When an In atom (bonded to 5 O; 3.81 Å from the defect) at an O vacancy (charge 0; the missing O was bonded to 2 In and 1 Zn; nearest metals In at 2.0 Å, Zn at 2.1 Å, In at 2.6 Å, In at 2.7 Å and Ga at 3.4 Å) in amorphous oxide with a metal composition of In:Ga:Zn = 3:1:1 is calculated with DFT (r2SCAN) (remark: such values missed their lab check, which had only other elements; a learned potential made the glass; it may ionize in a larger cell; the sign means little, as η is near 1), the QCC C_Q for In-115 is 235 MHz and the asymmetry η$_{Q}$ of the quadrupole coupling tensor is 0.92. We ran PBEsol ΔSCF on r²SCAN geometries on a Va$_{\mathrm{O}}$ center in cubic Sc$_{2}$O$_{3}$ [Ia-3, no. 206] (charge +2, atom: Sc with 5 O at 1.96 to 2.09 Å, 2.3 Å from the defect) (remark: such values missed their lab check, which had only other elements) and found that its ΔE$_{B}$(Sc 2p) relative to the same site in the perfect lattice is 0.39 eV and its Sc 2p core-level binding energy shift relative to the average over Sc sites in the perfect crystal is 0.46 eV. We ran RPBE//r²SCAN+rVV10 on the reaction O(surface) + 2 HCl(g) → 2 Cl(surface) + H2O(g) on initially bare NiO(100), after replacing 5.8 O per nm² by 2 Cl each (1.38 nm² cell) (remark: not checked against measurements; a rebuilt layer, which a real surface needn't reach) and found that its mean reaction energy between zero coverage and this coverage is -1.12 eV and its mean ΔE$_{rxn}$ from 2.9 nm⁻² up to this coverage is -1.09 eV. We ran r²SCAN on r²SCAN+rVV10 geometries on La dopant on the Hf site at the 180° (110) domain wall in orthorhombic Pca2_1 Hf$_{0.5}$Zr$_{0.5}$O$_{2}$ (with the tetragonal pattern reversed and the polar layers in register, cations ordered in planes that alternate along c, charge -1, defect at (0.5, 0.5, 0) of the non-polar parent's cell, one defect per 74 Å² of wall, wall moving with oxygen crossing the cation plane) (remark: not checked against measurements; depends on the cell's width) and found that its domain-wall propagation barrier in the absence of the defect, at equal wall area is 0.262 eV. We ran PBE0-D3(BJ)//ωB97X-D3(BJ) on the gas-phase ion-pair formation e⁻ + AlMe3(C2H4) → AlMe3⁻ + C2H4⁺ + e⁻ (remark: not checked against measurements) and found that its 0 K thermochemical threshold energy is 10.54 eV. We ran hybrid DFT (HSE06) on a N$_{\mathrm{i}}$ center in beta-Ga$_{2}$O$_{3}$ (spin magnetic moments of 1 and 2 μB in charge states +2 and +1, respectively, metastable in charge state +2) (remark: such values missed their lab check) and found that its luminescence band width at 0 K for capture of an electron by the defect with charge +2 is 0.50 eV. We ran transition-state theory on rev-vdW-DF2//r²SCAN+rVV10 on the reaction O-H* + Ru(chd)(CO)3 → O-Ru(CO)3(chd·H)* (Ru(chd)(CO)3 = tricarbonyl(1,3-cyclohexadiene)ruthenium) at a full inhibitor layer of butylphosphonic acid (bound by BuPO3H2 + OH* → PC4H10O3* + H2O; 0.7 per nm²) on methylated amorphous SiO2 (a model of SiOCH), with 2.8 Si-CH3 and 1.4 OH per nm² (1.45 nm² cell, gas at 10 Pa) (remark: not checked against measurements; a higher saddle may lie on the way; an unconfirmed saddle; one patch of a glass that a learned potential made; the slab may have a lower form; with estimated vibrations) and found that its log10 k$_{fwd}$ (k$_{fwd}$ in s⁻¹, adsorbed reactant) at 250 °C is -17.2. When C1 Si1 [P6$_{3}$mc, no. 186] (4H polytype, [0001] uniaxial tension, all other stress components zero) is calculated with DFT (r2SCAN), the tensile stress (true) at 1% extension is 5.58 GPa, the tensile stress (true) at 2.5% extension is 13.5 GPa, the tensile stress (true) at 5% extension is 25.3 GPa, the tensile stress (true) at 7.5% extension is 35.0 GPa, the tensile stress (true) at 10% extension is 42.4 GPa and the tensile stress (true) at 12.5% extension is 47.0 GPa. We ran RPBE//r²SCAN+rVV10 on the reaction HfCp(NMe2)3 → Hf(NMe2)3* + C5H5* (HfCp(NMe2)3 = (cyclopentadienyl)tris(dimethylamido)hafnium) on bare W(110) surface (surface cell area 1.13 nm²) (remark: r2SCAN+rVV10 missed its lab check on barriers; a higher saddle may lie on the way; crowded by its periodic images; the saddle may be that of another motion) and found that its transition-state energy relative to the separated reactants is 0.91 eV. When a polar o-phase (Pca21) HfO$_{2}$ (111) film with 6 layers of metal ions and vacuum on both sides (polar axis along c, 1×2 cell, OH⁻ added to the positive face and H⁺ to the negative face, 2 of each per 90 Å² cell) is calculated with r²SCAN+rVV10 (remark: not checked against measurements), the out-of-plane distance between metal-ion layers 1 and 2, numbered from the positively poled face is 2.931 angstrom, the out-of-plane distance between metal-ion layers 2 and 3, numbered from the positively poled face is 2.934 angstrom, the out-of-plane distance between metal-ion layers 3 and 4, numbered from the positively poled face is 2.937 angstrom, the out-of-plane distance between metal-ion layers 4 and 5, numbered from the positively poled face is 2.943 angstrom and the out-of-plane distance between metal-ion layers 5 and 6, numbered from the positively poled face is 2.927 angstrom. We ran DFT (r2SCAN) on Ge segregated at the Σ9 (114)[1-10] symmetric tilt grain boundary in bcc Mo (one segregated atom for every 0.84 nm² of boundary) (remark: this method missed its lab check) and found that its energy change on moving the solute from a substitutional site in bulk Mo to the most stable segregation site is -1.18 eV. When Ta substituting for Ni at the Σ5 (310)[001] symmetric tilt grain boundary in NiAl with the CsCl structure (one segregated atom for every 0.78 nm² of boundary) is calculated with DFT (r2SCAN) (remark: not checked against measurements; the host has moments that may be an artifact), the Rice-Wang embrittlement energy per solute atom, signed negative for embrittlers and positive for cohesion enhancers, solute not redistributed after cleavage is 1.36 eV, the work of separation with solute minus that without, per area (solute not moved to another surface site after cleavage) is 0.28 J/m2 and the free-surface segregation energy ΔE$_{seg}$^FS in NiAl, relative to the solute on a substitutional bulk site, with the solute where cleavage leaves it (negative = segregation favored) is -0.87 eV. We ran LAK ΔSCF on r²SCAN geometries on an O atom (bonded to 1 Al at 1.75 Å and 1 Ta at 1.86 Å with an angle of 132°; 3.4 Å from the defect's centre; 2.0 Å into the amorphous Al2O3 from the electrode's outer plane) at an O vacancy (2.0 Å into the amorphous Al2O3 from the electrode's outer plane) in a stack of amorphous Al$_{2}$O$_{3}$ sandwiched between TaN(001) electrodes with 4.8 additional O atoms/nm² (remark: atoms' shifts narrowly missed their lab check; one small model of the interface; the stack has a lower, rebuilt form; a lower structure may be missing) and found that its O 1s core-level shift (CLS) referenced to the same atom in the defect-free cell is 0.48 eV. When an N atom (in C2H6N; bonded to 2 C, and to 2 Ru of the surface) of reacted Ta(NMe2)5 (split into C8H24N4Ta (on Ru) and C2H6N (on Ru)) on pristine Ru(0001) (coverage 0.99 × 10¹⁴ cm⁻²) is calculated with RPBE ΔSCF on r²SCAN+rVV10 geometries (remark: not checked against measurements; other products may be lower), the ΔE$_{B}$(N 1s) relative to the site-averaged E$_{B}$ of N bound to 2 C and Ta in PDMAT vapor, after adding the adsorbate-free surface's work function is 0.64 eV. We ran PBEsol (partly with r²SCAN force constants) + T-matrix and Boltzmann transport on a Ta$_{\mathrm{Si}}$ center in Si (Ta relaxes away from the ideal site, net defect charge +1, phonon scattering by carriers not included) (remark: the same calculation in r2SCAN missed its lab check on dopants that give free carriers; from a small supercell, whose images affect the defect strongly) and found that its lattice heat conductivity for 1 × 10¹⁷ defects per cubic centimetre at room temperature is 130 W/mK, its lattice thermal conductivity at room temperature for a defect concentration of 1 × 10¹⁸ cm⁻³ is 120 W/mK, its lattice thermal conductivity (LTC) with 1 × 10^19 defects/cm^3 at room temperature is 87.8 W/mK and its phonon thermal conductivity at room temperature and a defect density of 1 × 10²⁰ cm⁻³ is 39.8 W/mK. When an O atom (bonded to 1 In, 1 Ga and 2 Zn; 3.65 Å from the defect) at interstitial H (charge +1; as a hydroxyl; nearest metals In at 2.6 Å, In at 2.7 Å, In at 2.7 Å, Zn at 2.9 Å and Ga at 3.0 Å) in amorphous oxide with a metal composition of In:Ga:Zn = 3:1:2 is calculated with DFT (r2SCAN) (remark: not checked against measurements; a learned potential made the glass; the structure isn't a minimum in HSE06; without the cell's charged background, about 0.2 eV higher per unit of positive charge; with the core hole its sign may differ), the O 1s binding energy shift in the initial-state approximation, relative to the O mean in the pristine film is 0.20 eV and the O 1s BE shift (initial state only, same atom, defective minus pristine) is -0.20 eV. We ran ωB97M-V/SMD//B3LYP-D4 with no outer waters and a literature proton hydration energy on the aqueous equilibrium [Ru(NH3)(H2O)5]³⁺ ⇌ [Ru(NH3)(OH)(H2O)4]²⁺ + H⁺ (remark: this method missed its lab check; the method's mean absolute error on like measurements is 4.1 log units) and found that its pK_a at 25 °C is -6.8 and its ΔG°_rxn(25 °C) is -38.6 kJ/mol. We ran ωB97X-D3(BJ) on the reactant complex of the gas-phase protolysis Rh(Me-amd)(CO)2 + HI → RhI(CO)2 + HMe-amd (singlet; HMe-amd: N,N'-dimethylacetamidine, Me-amd: N,N'-dimethylacetamidinate) and found that its relative entropy at 298 K and 1 bar (vs. separated reactants) is -151.2 J/(mol K), its Rh–H bond length (additional bond between the reactants) is 1.92 angstrom, its Mayer bond order of the extra rhodium–hydrogen bond connecting the two reactant fragments is 0.17 and its Σq_Hirshfeld (atoms of reactant 1) is 0.14 e. We ran transition-state theory on HSE06-D3(BJ)//r²SCAN+rVV10 on the reaction O-H* + RuCp2 → O-Ru(C5H5)* + CpH (RuCp2 = bis(cyclopentadienyl)ruthenium) on OH- and NH-terminated β-Si$_{3}$N$_{4}$(0001) (6.0 OH/nm², 6.0 NH/nm²) (1.50 nm² supercell, gas pressure 10 Pa) (remark: r2SCAN+rVV10 missed its lab check on sticking probabilities; the slab has a lower form) and found that its log10 of the net rate per site in s⁻¹ at 150 °C, ignoring competing reactions is -19.7, its log10 of the net rate per site in s⁻¹ at 250 °C, ignoring competing reactions is -14.9, its log10 of the net rate per site in s⁻¹ at 350 °C, ignoring competing reactions is -11.8 and its log10 of the net rate per site in s⁻¹ at 450 °C, ignoring competing reactions is -9.8. We ran PBEsol + Boltzmann transport with a constant relaxation time on C2 Lu1 Ni1 [Amm2, no. 38] (r²SCAN geometry, a < b < c setting) (remark: the same calculation in r2SCAN missed its lab check on Hall coefficients for a constant mean free path; the lattice has imaginary phonons at 295 K in one or more functionals; a component's sign depends on the scattering that is assumed; so anisotropic that a polycrystal's value can lie far from the mean) and found that its ordinary Hall coefficient for B ∥ a and ω$_{cτ}$ ≪ 1 at 295 K (R$_{H}$ < 0 for electrons) is 33.3 ×10⁻¹⁰ m³/C, its ordinary R$_{H}$ (B ∥ b, B → 0, 295 K) is 0.978 ×10⁻¹⁰ m³/C, its low-field ordinary Hall coefficient R$_{H}$ at 295 K for B ∥ c is 1.36 ×10⁻¹⁰ m³/C and its direction-averaged initial slope dρ_H/dB of the ordinary Hall resistivity at 295 K (negative if electron-like) is 11.9 ×10⁻¹⁰ m³/C. When the initial uptake of RuO4 after the inhibitor isopropanol (100 Pa; a layer with a one-molecule gap in each cell wherever it stays) on clean TiN(100) vs. amorphous Si$_{3}$N$_{4}$ (4.3 NH$_{2}$/nm², 4.3 NH/nm²) (at 10 Pa precursor) is calculated with transition-state theory on rev-vdW-DF2//r²SCAN+rVV10 (no better than guessing on published processes) (remark: this method missed its lab check on sticking probabilities; first steps on ideal surfaces, not a film's selectivity; one patch of a glass that a learned potential made; the slab has a lower form; this approach missed its lab check on selectivity; uptake on Si3N4 is rough; uptake on TiN(100) is rough), the log10 of the uptake rate ratio, TiN(100) versus Si$_{3}$N$_{4}$, 150 °C is 9.5 and the log10 of the uptake rate ratio, TiN(100) versus Si$_{3}$N$_{4}$, 250 °C is 9.0. When one gallium atom on an unsupported 1H-phase MoS$_{2}$ monolayer with one sulfur vacancy on the upper side (at the saddle point for penetration through the sheet) is calculated with r²SCAN+rVV10, the deformation energy of the sheet is 6.40 eV. When H dopant on the O site at the 180° (010) domain wall in orthorhombic Pca2_1 Hf$_{0.5}$Zr$_{0.5}$O$_{2}$ (Pbca-like wall with tetragonal mode reversed and polar layers in registry, layered cation order along c, q = +1, defect at (0.25, 0.25, 0.25) in the nonpolar parent cell, 4-fold coordinated O site, one defect per 53 Å² of wall, wall motion with O passing through the cation plane) is calculated with HSE06 on r²SCAN+rVV10 geometries (remark: not checked against measurements; uncorrected for its images' field, which can attract the wall), the easier-direction activation barrier for a domain-wall step across the defect is 1.019 eV, the energy barrier for the DW to step through the point defect, hard direction of motion is 1.054 eV, the overall energy barrier for the domain wall to pass the defect, easier direction is 1.077 eV and the maximum cumulative energy rise as the domain wall passes the defect, harder direction is 1.085 eV. When Mg substituting for Ga at an undissociated screw dislocation in As1 Ga1 [F-43m, no. 216] (Burgers vector 1/2⟨110⟩, line along ⟨110⟩, core structure: glide set, reconstructed with a double period, one defect per 16.0 Å of line) is calculated with HSE06 on r²SCAN geometries (remark: the same calculation in r2SCAN missed its lab check in Si), the binding energy to the dislocation in charge state -1 (positive = attractive) is 0.54 eV. When a Si$_{\mathrm{O}}$ center in Cu2 O1 [Pn-3m, no. 224] is calculated with hybrid DFT (HSE06), the ZPL position for electron capture by a center of charge 0 is 1.10 eV and the relaxation energy E$_{rel}$ (electron capture, initial charge 0) is 0.77 eV. When V_O near the Al$_{2}$O$_{3}$/Si(001) interface (5.4 Å inside amorphous Al$_{2}$O$_{3}$ from interface 1 between Al$_{2}$O$_{3}$ and the upper (001) surface of Si, 4-fold Al-coordinated site) is calculated with hybrid DFT (HSE06) (remark: one site in one model; not converged with the cell's size; a lower structure may be missing; this method missed its lab check), the spacing of the (q/q−1) and (q+1/q) charge transition levels, U_eff = ε(q/q−1) − ε(q+1/q), at q = +1 is -1.10 eV. We ran DD-PBE0 on O interstitial in amorphous InGaZnO$_{4}$ (cooling rate 270 K/ps) (at a site where it rests at charge 0 as a peroxide ion, with O bonded to Ga at 1.95 Å, Zn at 2.02 Å, and O bonded to Zn at 1.95 Å, In at 2.15 Å, Fermi level at the conduction band minimum, against ½O2) (remark: a learned potential made the glass; not checked against measurements, and a related check on crystals missed; one site in one model) and found that its energy required to form the defect in charge state 0 is 0.63 eV and its energy required to form the defect in charge state -2 is -2.17 eV. We ran PBEsol with a finer k-mesh on r²SCAN+rVV10 geometries on a tetragonal BaTiO$_{3}$(001) thin film (space group P4mm) with vanadium (001) top and bottom electrodes shorted together (t$_{FE}$ = 17 cation layers, TiO$_{2}$-terminated, BCC V strained to the ferroelectric's lattice, sharp interfaces, single domain) (remark: the same calculation in HSE06 missed its lab check; the electrode is strained by up to 5.9%; carriers spilled into the film in r2SCAN+rVV10, so barriers and fields reflect a pinned band edge, not the interface) and found that its n-type Schottky barrier with polarisation pointing away from the interface is 0.04 eV, its n-type Schottky barrier with polarisation pointing towards the interface is -0.15 eV, its hole Schottky barrier height with polarization pointing away from the interface is 1.77 eV and its hole barrier Φ$_{h}$ at the interface with positive bound polarization charge is 1.97 eV. We ran r²SCAN+rVV10 on polar orthorhombic (Pca21) Hf0.5Zr0.5O2 with Sc on 6.25% of the cation sites, compensating vacancies on 1.56% of the O sites and uncompensated vacancies on 3.12% of the O sites (stress-free, one quasi-random Hf15Zr15Sc2O61 cell, uniform polarization reversal with the polar and spacer layers swapping roles) (remark: not checked against measurements) and found that its energy difference between the reversed and initial states at fixed dopant positions is 22.6 meV per formula unit and its half of the polarisation reversal 2P_s along the c-axis is 52.8 μC cm⁻². When a 3-atom Sb cluster on bare GaN(10-10) (unreacted with the surface) is calculated with DFT-PBEsol (remark: the same calculation in r2SCAN+rVV10 missed its lab check), the energy of the heaped or upright form less the flat-lying form is 1.32 eV. When the aqueous half-reaction [RuO2(OH)(H2O)2]⁺ + H2O + 2 e⁻ ⇌ [Ru(OH)5(H2O)]⁻ is calculated with ωB97M-V/SMD//B3LYP-D4 with 12 explicit outer waters (remark: the method's mean absolute error on like measurements is 0.19 V; a closed shell was kept, though an open one is lower), the standard electrode potential relative to the standard hydrogen electrode (SHE) is 1.20 V. When the gas-phase DEA reaction ReOBr + e⁻ → ReO⁻ + Br is calculated with r²SCAN-D4//ωB97X-D3(BJ) (remark: not checked against measurements), the 0 K thermochemical threshold energy is 2.85 eV.